Calculated properties

According to HISS, Pd on the Ca site (Pd_Ca) in Al2 Ca2 O5 in Ima2 (6.25% Pd doping) has a computed max. energy gap near EF of 3.887 eV, a computed HOMO-LUMO gap of 3.887 eV, a net spin magnetisation per cell of 2 μ_B and a maximum local spin moment of 1.458 μ_B.